DFT results

## Sr4Au3In in #25
r2SCAN results
resistivity times mean free path along worst axis: 40.8 ×10⁻¹⁶ Ω m²